Computed values

V4W3 (space group I4/mmm), (101) surface, 9.1 Å film by r2SCAN → E$_{surf}$ 3.4 J/m2
Ag$_4$Sr(100) surface (space group I4/mmm), 4.3 Å film by PBEsol → E$_{surf}$ 0.8 J/m2
Sc$_3$Y$_4$(101) surface (space group I4/mmm), 3.4 Å film by PBEsol → E$_{surf}$ 1.3 J/m2
CdSbP(100) surface (space group C2), 8.8 Å film by HISS (remark: doubtful: it includes the strain energy of another functional's geometry) → E$_{surf}$ 0.6 J/m2
CuBaSi(001) surface (space group P2$_1$3), 9.8 Å film by r2SCAN → E$_{surf}$ 0.8 J/m2
LaAuGe (space group P-6m2), (11-20) surface, 11.0 Å film by r2SCAN → E$_{surf}$ 1.2 J/m2
Mg$_2$SSe(110) surface (space group I$\bar{4}$2d), 8.2 Å film by PBEsol → E$_{surf}$ 0.6 J/m2
Cu$_3$Pd(10$\bar{1}$0) surface (space group P6$_3$/mmc), 9.0 Å film by HISS (remark: doubtful: it includes the strain energy of another functional's geometry) → E$_{surf}$ 1.4 J/m2
rock salt gadolinium phosphide(110) surface, 10.0 Å film by PBEsol+SOC → E$_{surf}$ 1.6 J/m2
NiPt$_2$W(100) surface (space group I4/mmm), 3.8 Å film by LDA (remark: doubtful: it includes the strain energy of another functional's geometry) → E$_{surf}$ 3.1 J/m2
Ti2V3C4 (space group C2/m), (001) surface, 6.3 Å film by HISS (remark: doubtful: it includes the strain energy of another functional's geometry) → E$_{surf}$ 2.5 J/m2
Ag$_5$Ti$_2$(110) surface (space group I4/mmm), 6.1 Å film by r2SCAN → E$_{surf}$ 1.5 J/m2
Pd8ZnIn2 (space group C2/m), (110) surface, 3.9 Å film by WC (remark: doubtful: it includes the strain energy of another functional's geometry) → E$_{surf}$ 1.8 J/m2
In$_4$PdY$_5$(110) surface (space group P4/mmm), 5.0 Å film by PBEsol → E$_{surf}$ 1.0 J/m2
InBaGe(11$\bar{2}$0) surface (space group P3m1), 9.1 Å film by PET-OMat-S (machine-learned potential) → E$_{surf}$ 0.5 J/m2
Ca$_5$Sr$_3$(11$\bar{2}$0) surface (space group R$\bar{3}$m), 4.0 Å film by MACE-MPA-0 (machine-learned potential) → E$_{surf}$ 0.4 J/m2